Calculated properties

Crystal  System  Functional  Remark  Result
gas-phase ion-pair formation e⁻ + BH(NMe2) → B(NMe2)⁺ + H⁻ + e⁻  -  B2GP-PLYP-D3(BJ)//ωB97X-D3(BJ)  not checked against measurements  thermochemical reaction threshold ΔE(0 K) 10.71 eV
a single Mo adatom at a B step (with a triangular microfacet) of Cu(111)  -  transition-state theory on RPBE with r²SCAN+rVV10's prefactor  the same calculation in r2SCAN+rVV10 missed its lab check on barriers; the adatom is metastable, as it's lower once it enters or rearranges the surface  k_edge per path for hopping along the step foot (T = 25 °C) 4.8e+08 s⁻¹; k_edge per path for hopping along the step foot (T = 100 °C) 2.5e+09 s⁻¹; k_edge per path for hopping along the step foot (T = 250 °C) 1.6e+10 s⁻¹; k_edge per path for hopping along the step foot (T = 400 °C) 4.5e+10 s⁻¹
4-atom In cluster on the W(110) surface  lowest-lying isomer found, unreacted with the support  r²SCAN+rVV10  this method missed its lab check  binding energy per atom relative to isolated adatoms (positive = bound) 0.22 eV; ΔE for detaching one adatom to infinite separation on the surface 0.39 eV; per-atom atomisation energy of the adsorbed cluster into gas-phase atoms, leaving the clean slab 3.57 eV; fragmentation energy into adsorbed clusters of 2 and 2 atoms 0.47 eV
amorphous In-Ga-Zn oxide (In:Ga:Zn = 3:1:2)  O atom (bonded to 3 In and 1 Zn at 1.98 to 2.17 Å), defect-free, quenched sample 5  r²SCAN with semicore states  such values missed their lab check; a learned potential made the glass  C_Q (e²qQ/h) of ¹⁷O 1.12 MHz